Calculated properties

formula  theory  remark  result
HfSiO$_4$/Os$_3$Ga interface  DFT (r2SCAN)  a learned potential made the glass  work function of the parted electrode 4.51 eV; unrelaxed work of separation 0.561 J/m²
MgAs$_4$(100) with a ZnSiAs$_2$(110) overlayer  r2SCAN+rVV10 with HSE06 band edges  -  valence offset (film less substrate) -0.291 eV; conduction offset (film less substrate) 0.000303 eV
Ba$_3$V$_2$O$_8$(0001) with a SrCO$_3$(001) overlayer  r2SCAN+rVV10 with HSE06 band edges  -  valence offset (film less substrate) -0.271 eV; conduction offset (film less substrate) 0.790 eV
YNiSb(110)/CsH(110) interface, coincidence cell 2  r2SCAN+rVV10  -  work of separation 1.34 J/m²; shortest distance across 1.61 Å; interface dipole 3.21 eV
MgBr$_2$/PtSSe bilayer  r2SCAN+rVV10 with HSE06 band edges  -  electron barrier from the lower sheet into the upper 1.71 eV
K2NiF4-structured Sr$_2$TiO$_4$(001)/Cu(001) interface  r2SCAN+rVV10  this method failed a lab check: a work of adhesion's change between two substrates  work of separation 1.05 J/m²; work of adhesion (at most twice the metal's surface energy) 1.05 J/m²; contact angle 119 degrees
Ti3SiC2 on AlSb(001)  r2SCAN with HSE06 band edges  this method failed a lab check: a barrier's change between two contacts on one III–V crystal; this method failed a lab check: a barrier's change between two nitrides or other such compounds on Si or Ge  electron barrier 0.903 eV; hole barrier 0.668 eV
SrSnO$_3$(001)/Si(100) interface  r2SCAN+rVV10  -  shortest distance across 1.68 Å
Ta(110)/AlSb(110) interface  r2SCAN+rVV10  -  shortest distance across 2.67 Å; interface dipole 0.577 eV
MgF$_2$(101) with a NaN$_3$(01$\bar{1}$2) overlayer, coincidence cell 2  r2SCAN+rVV10 with HSE06 band edges  -  valence offset (film less substrate) 3.98 eV; conduction offset (film less substrate) -0.419 eV
Yb$_3$Si$_5$(10$\bar{1}$0)/SrIn$_2$P$_2$(0001) interface  r2SCAN+rVV10  this method failed a lab check: work of separation  work of separation 1.88 J/m²
ZnPS$_3$/PtSe$_2$ bilayer  r2SCAN+rVV10 with HSE06 band edges  -  electron barrier from the lower sheet into the upper 0.711 eV
GdAlO$_3$(001)/Hf$_2$N$_2$S(01$\bar{1}$1) interface  r2SCAN+rVV10  -  work of separation 1.34 J/m²; shortest distance across 2.06 Å; interface dipole -0.484 eV
Sr$_2$PdO$_3$(101) with an InGaO$_3$(0001) overlayer  r2SCAN+rVV10 with HSE06 band edges  -  valence offset (film less substrate) -2.05 eV; conduction offset (film less substrate) -0.782 eV
NbS$_2$/ML GeSe junction  r2SCAN+rVV10  -  unrelaxed work of separation 0.441 J/m²; spacing 3.04 Å; work function of the contact 6.28 eV; change of vacuum level on adding the sheet -1.05 eV
Zn(0001) on HfO2(001) (tetragonal zirconia structure)  r2SCAN+rVV10  this method failed a lab check: a work of adhesion's change between two substrates  work of separation 0.460 J/m²; work of adhesion (at most twice the metal's surface energy) 0.457 J/m²; contact angle 102 degrees